According to hybrid DFT (HSE06), a P–O defect pair (P(Si)–O(i)) in quartz (SiO2) (P3221, trigonal) (most favourable atomic arrangement for each defect charge) (remark: the supercell may bias an open shell's anisotropy; not checked against measurements) has a ΔEf (q = 0) at a hydrostatic volume change ΔV/V0 = -1.5% of 13 meV, a ΔEf (q = 0) at a hydrostatic volume change ΔV/V0 = +1.5% of -7 meV, a formation enthalpy change of the defect in charge state 0 with -2% equibiaxial strain in the (001) plane of 23 meV, a formation enthalpy change of the defect in charge state 0 with +2% equibiaxial strain in the (001) plane of 27 meV, a strain-induced shift in formation energy for the lowest-energy defect orientation, uniaxial stress along [100], -1% strain, q = 0 of -3 meV and a strain-induced shift in formation energy for the lowest-energy defect orientation, uniaxial stress along [100], +1% strain, q = 0 of -3 meV.
According to hybrid DFT (HSE06), an Al–O defect pair (Al(C)–O(C)) in diamond (C) (most favourable atomic arrangement for each defect charge) has a ΔEf (q = +1, EF = E_VBM) at a hydrostatic volume change ΔV/V0 = -1.5% of 466 meV, a ΔEf (q = +1, EF = E_VBM) at a hydrostatic volume change ΔV/V0 = +1.5% of -458 meV, a change in defect formation energy at -2% biaxial strain in the (001) plane, most favorable orientation, charge state +1, Fermi level at the VBM of 1206 meV, a change in defect formation energy at +2% biaxial strain in the (001) plane, most favorable orientation, charge state +1, Fermi level at the VBM of -852 meV, a ΔE_form (-1% strain, uniaxial stress ∥ [110], q = +1, EF at VBM, most stable orientation) of 278 meV and a ΔE_form (+1% strain, uniaxial stress ∥ [110], q = +1, EF at VBM, most stable orientation) of -250 meV.
At the hybrid DFT (HSE06) level, a Ga dopant on a Mg site (Ga(Mg)) in periclase (MgO) (most favourable atomic arrangement for each defect charge) (remark: not checked against measurements) shows a ΔEf (q = -1, EF = E_VBM) at a hydrostatic volume change ΔV/V0 = -1.5% of 232 meV, a ΔEf (q = -1, EF = E_VBM) at a hydrostatic volume change ΔV/V0 = +1.5% of -226 meV, a strain-induced shift in formation energy under -2% in-plane biaxial strain on (001), q = -1, EF = E_VBM of 381 meV, a strain-induced shift in formation energy under +2% in-plane biaxial strain on (001), q = -1, EF = E_VBM of -429 meV, a strain-induced shift in formation energy for charge state q = -1 with EF at the valence band maximum, uniaxial stress along [110], ε = -1% of 65 meV and a strain-induced shift in formation energy for charge state q = -1 with EF at the valence band maximum, uniaxial stress along [110], ε = +1% of -146 meV.
At the hybrid DFT (HSE06) level, N on Ge's site next to interstitial O in diamond-cubic Ge (Fd-3m) (in its lowest form at each charge) shows a ΔEf (q = +1, EF = E_VBM) at a hydrostatic volume change ΔV/V0 = -1.5% of -91 meV, a ΔEf (q = +1, EF = E_VBM) at a hydrostatic volume change ΔV/V0 = +1.5% of 86 meV, a change in defect formation energy at -2% biaxial strain in the (001) plane, most favorable orientation, charge state +1, Fermi level at the VBM of -95 meV, a ΔE_form (-1% strain, uniaxial stress ∥ [110], q = +1, EF at VBM, most stable orientation) of -11 meV and a ΔE_form (+1% strain, uniaxial stress ∥ [110], q = +1, EF at VBM, most stable orientation) of 41 meV.
At the hybrid DFT (HSE06) level, a F–H defect pair (F(O)–H(i)) in ordered Hf0.5Zr0.5O2 (Pc, monoclinic) (alloy with ordered site occupancies, energetically preferred defect structure taken separately for each charge) (remark: the pair may not be bound; not checked against measurements) shows a ΔEf (q = +2, EF = E_VBM) at a hydrostatic volume change ΔV/V0 = -1.5% of 58 meV, a ΔEf (q = +2, EF = E_VBM) at a hydrostatic volume change ΔV/V0 = +1.5% of -72 meV, a strain-induced shift in formation energy under -2% in-plane biaxial strain on (001), q = +2, EF = E_VBM of 116 meV, a strain-induced shift in formation energy under +2% in-plane biaxial strain on (001), q = +2, EF = E_VBM of -140 meV, a strain-induced shift in formation energy for charge state q = +2 with EF at the valence band maximum, uniaxial stress along [100], ε = -1% of 65 meV and a strain-induced shift in formation energy for charge state q = +2 with EF at the valence band maximum, uniaxial stress along [100], ε = +1% of -62 meV.
At the hybrid DFT (HSE06) level, a Mn dopant on a Si site (Mn(Si)) in 4H-SiC (most favourable atomic arrangement for each defect charge) (remark: not checked against measurements) shows a ΔEf (q = 0) at a hydrostatic volume change ΔV/V0 = -1.5% of 70 meV, a ΔEf (q = 0) at a hydrostatic volume change ΔV/V0 = +1.5% of -71 meV, a formation enthalpy change of the defect in charge state 0 with -2% equibiaxial strain in the (001) plane of 7 meV, a formation enthalpy change of the defect in charge state 0 with +2% equibiaxial strain in the (001) plane of -60 meV, a formation energy change ΔE_form of the defect in charge state 0 (uniaxial stress ∥ [100], -1% strain) of 1 meV and a formation energy change ΔE_form of the defect in charge state 0 (uniaxial stress ∥ [100], +1% strain) of -12 meV.
According to DFT (PBEsol), substitutional Cu (Cu(Nb)) in Nb (Im-3m, cubic) (remark: this method makes the host too soft in shear; this method missed its lab check) has a formation energy relative to the unstrained crystal at -1.5% hydrostatic volume strain of -100 meV, a formation energy relative to the unstrained crystal at +1.5% hydrostatic volume strain of 94 meV, a ΔEf at -2% biaxial strain in the (110) plane of -87 meV, a ΔEf at +2% biaxial strain in the (110) plane of 61 meV, a formation energy relative to the unstrained crystal at -1% strain under [100] uniaxial stress of -24 meV and a formation energy relative to the unstrained crystal at +1% strain under [100] uniaxial stress of 15 meV.
At the hybrid DFT (HSE06) level, a Ge–O defect pair (Ge(Ga)–O(N)) in wurtzite GaN (P63mc, hexagonal) (most favourable atomic arrangement for each defect charge) (remark: not checked against measurements) shows a ΔEf (q = 0) at a hydrostatic volume change ΔV/V0 = -1.5% of 82 meV, a ΔEf (q = 0) at a hydrostatic volume change ΔV/V0 = +1.5% of -84 meV, a formation enthalpy change of the defect in charge state 0 with -2% equibiaxial strain in the (001) plane of 203 meV, a formation enthalpy change of the defect in charge state 0 with +2% equibiaxial strain in the (001) plane of -278 meV, a strain-induced shift in formation energy for the lowest-energy defect orientation, uniaxial stress along [100], -1% strain, q = 0 of -20 meV and a strain-induced shift in formation energy for the lowest-energy defect orientation, uniaxial stress along [100], +1% strain, q = 0 of -77 meV.